DFT results

Formula & Case & Method & Remark & Reaction barrier referenced to the separately adsorbed reactants [eV] \\
\hline
MoO₂Br₂* + SiH₃* → MoO₂Br* + SiH₃Br* on Mo(110) & - & RPBE//rev-vdW-DF2 & a much lower path may exist; only an estimate, as no saddle converged; further bonds break past the saddle & 3.25 \\
reaction Ir(CH2CHCHCH2)(Cp)* + O* → Ir(CH2CHCHCH2)* + cyclo[CH(O)CHCHCHCH]* on Ir(211) & - & r2SCAN+rVV10//rev-vdW-DF2 & the same calculation in rev-vdW-DF2 missed its lab check; the barrier may be far too high, as the path may not begin at the reactant's lowest pose; DFT didn't follow the whole path & 3.78 \\
CH₃NC(CH₃)O* + O* -> CH₃C(O)NCH₂* + OH* on Ru (10-15) & - & r2SCAN+rVV10//rev-vdW-DF2 & the same calculation in rev-vdW-DF2 missed its lab check & 1.72 \\
reaction of adsorbed NH₃ with adsorbed O to produce adsorbed NH₂ and OH on the Mo/N-terminated (001) surface of β-Mo₂N & - & rev-vdW-DF2 & this method missed its lab check; the program warned about an electronic state; a lower minimum lies just before the saddle & 0.20 \\
the reaction Rh(cod)(Cp)* + O* → Rh(cyclo[CH2CH2CHCHCH2CHCHCH])(Cp)* + OH* on Rh(111) precovered with 5.1 O per nm² & 1.57 nm² cell, cod: 1,5-cyclooctadiene & r2SCAN+rVV10//rev-vdW-DF2 & the same calculation in rev-vdW-DF2 missed its lab check on clean surfaces' barriers; the slab's lower magnetic state isn't used & 1.56 \\
the reaction Ni(Me-amd)2* + H* → Ni(Me-amd)* + HMe-amd* on Ni/Si-terminated NiSi(111) & HMe-amd: N,N'-dimethylacetamidine, Me-amd: N,N'-dimethylacetamidinate & RPBE//rev-vdW-DF2 & - & 1.53 \\
reaction Ni(acac)* + H* → Ni* + Hacac* on Si-terminated NiSi2(111) & Hacac: acetylacetone (enol), acac: acetylacetonate & r2SCAN+rVV10//rev-vdW-DF2 & the same calculation in rev-vdW-DF2 missed its lab check; the barrier may be far too high, as the path may not begin at the reactant's lowest pose; only an estimate, as no saddle converged & 1.79 \\
the reaction Rh(CH3CH(CH2)CH3)(PF3)2* + H* → Rh(PF3)2* + CH3CH(CH3)CH3* on Al/Rh-terminated RhAl(110) & - & optB88-vdW//rev-vdW-DF2 & the same calculation in rev-vdW-DF2 missed its lab check & 0.34 \\
CH₂CHCH₂* + O* -> CH₂CCH₂* + OH* on Cu (111) & - & rev-vdW-DF2 & this method missed its lab check & 1.12 \\
the reaction MoO2Cl2* + SiI3* → MoO2Cl* + SiClI3* on Si-terminated tetragonal MoSi2(112) & - & r2SCAN+rVV10//rev-vdW-DF2 & the same calculation in rev-vdW-DF2 missed its lab check; close to its periodic image, so may depend on the cell's size; only an estimate, as no saddle converged & 1.19 \\
the reaction TiF* + H* → Ti* + HF* on Si/Ti-terminated C54-TiSi2(131) (axes a < b < c) & - & RPBE//rev-vdW-DF2 & only an estimate, as no saddle converged & 1.88 \\
the reaction H2O* + I* → HI* + OH* on Al-terminated Al3Ta(110) & - & optB88-vdW//rev-vdW-DF2 & the same calculation in rev-vdW-DF2 missed its lab check; a lower minimum lies just before the saddle & 0.52 \\
TiBr₄* + AlH₂* -> AlH₂Br* + TiBr₃* on Al-terminated Al₃Ti (110) & - & rev-vdW-DF2 & this method missed its lab check; the program warned about an electronic state & 0.22 \\
CH₂C(O)CHCO* + O* -> CHC(O)CHCO* + OH* on Co (0001) & - & RPBE//rev-vdW-DF2 & - & 1.49 \\
reaction TiI4* + Si* → TiI3* + SiI* on Si-terminated TiSi(210) (axes b < c < a) & - & rev-vdW-DF2 & this method missed its lab check & 0.21 \\